Simulation summary

formula  space group  case  functional  remark  result
diamond cubic Si  Fd-3m  Te on Si's site next to Zn on Si's site, charge +1, spin 1/2, about Cs symmetry, nucleus: Zn with 3 Si at 2.32 to 2.39 Å and 1 Te at 2.69 Å, part of the defect, 2.39 Å from the atom with the most spin  DD-PBE0 on HSE06 geometries  probably depends on the cell's size; the isotropic part lacks core polarization  a_iso(⁶⁷Zn) -13.3 MHz; ⁶⁷Zn anisotropic hyperfine constant b (A∥ = a + 2b) 8.08 MHz
Ru  P63/mmc  F-H pair (F off-centre on a vacant Ru site and interstitial H), 96-site supercell, 3.98 Å apart, sharing 1 host neighbour, F beside 3 Ru, H beside 6 Ru  RPBE on rescaled r2SCAN geometries  not checked against measurements; may include binding to the vacancy beside F; the interaction reaches far, so further shells and periodic images may matter  binding energy Eb (positive values indicate an attractive interaction) -0.076 eV
InAlP₂ (P-4m2) doped with carbon to 6.8×10²⁰ cm⁻³ (6.25% of the indium sites)  -  ordered alloy, periodic array of neutral dopants, at the undoped r2SCAN lattice, site symmetry m, no spin-orbit coupling  r2SCAN  not checked against measurements; another form is close in energy, and other methods may prefer it  VBM shift upon doping, with host-core alignment 0.030 eV; band-unfolding weight of the VBM state 73 %; C contribution to the valence band maximum 0.5 %; VBM exchange splitting ΔEex (minority − majority) 0.032 eV; CBM shift upon doping, with host-core alignment 0.083 eV; Bloch spectral weight of the CB edge 71 %
amorphous Ga-Zn oxide (Ga:Zn = 5:1)  -  Ga atom (bonded to 4 O; 3.71 Å from the defect) at interstitial H (charge +1; as a hydroxyl; nearest metals Ga at 2.4 Å, Ga at 2.4 Å, Ga at 2.8 Å, Zn at 2.9 Å and Ga at 3.0 Å)  r2SCAN  not checked against measurements; a learned potential made the glass; without the cell's charged background, about 0.2 eV higher per unit of positive charge; with the core hole its sign may differ  Ga 1s binding energy shift in the initial-state approximation, relative to the Ga mean in the pristine film -0.27 eV; initial-state Ga 1s core-level binding energy shift relative to the same atom in the defect-free structure 0.01 eV
B diffusion along the Σ7 (321)[-111] symmetric tilt grain boundary in bcc W  -  -  r2SCAN  this method missed its lab check  activation energy Q for diffusion parallel to [1̄11], incl. any defect formation 0.89 eV; activation energy Q for diffusion parallel to [14̄5], incl. any defect formation 4.52 eV; activation energy in the easiest direction minus the bulk value -0.81 eV; Qgb − Qv + E_seg (minimum over directions, E_seg < 0 for segregation) -4.35 eV
amorphous In-Ga-O with In:Ga = 1:2  -  Ga atom (bonded to 5 O; 2.42 Å from the defect) at an O vacancy (charge +2; the missing O was bonded to 1 In and 2 Ga; nearest metals Ga at 2.1 Å, Ga at 2.4 Å, Ga at 2.8 Å, In at 3.2 Å and Ga at 3.4 Å)  LAK on r2SCAN geometries  such values missed their lab check; a learned potential made the glass; includes a lasting rearrangement of the glass  ⁷¹Ga quadrupolar coupling constant C_Q -18.7 MHz
gaseous BMe(OH)2  -  name: dihydroxy(methyl)borane  binary-encounter-Bethe (BEB) theory on Hartree-Fock orbitals with an ωB97M-V threshold  this method missed its lab check  maximum total electron-impact ionization cross section 7.78 Å²
tantalum nitride (Ta₂N)  P3̄m1, #164  free-standing (101̄0) nanofilm (thickness 0.44 nm), 5 atomic layers, both faces Ta-terminated and cut 0.89 Å above the next Ta layer, 300 K, current along [0001]  RPBE on rescaled r2SCAN geometries  not checked against measurements  ballistic Landauer conductance per unit width at μ − EF = -0.2 eV 5.24 G₀/nm; ballistic Landauer conductance per unit width at μ − EF = -0.1 eV 5.26 G₀/nm; ballistic Landauer conductance per unit width at μ − EF = +0.1 eV 5.76 G₀/nm; ballistic Landauer conductance per unit width at μ − EF = +0.2 eV 4.76 G₀/nm